Simulation summary

A cobalt atom occupying a nickel lattice site in tetragonal AgNiAl (I4mm, no. 107) (1 in 9) was studied in DFT-PBEsol, where its D(E) averaged from about 0.4 eV below to about 0.4 eV above E_F equals 0.440 states/eV per atom, its spin polarisation near the Fermi level equals -4.41 %, its net μ_spin per cell equals 0.546 Bohr magnetons and its maximum local spin moment equals 0.499 Bohr magnetons.
The (11-20) surface of WC-type TaC (6.1 Å film) was studied in DFT-PBEsol (remark: doubtful: it includes the strain energy of another functional's geometry), where its surface energy per unit area equals 2.86 J m⁻². Experimentally, TaC (phase not stated) has a mean surface energy of 1.29 J/m² (1373 K).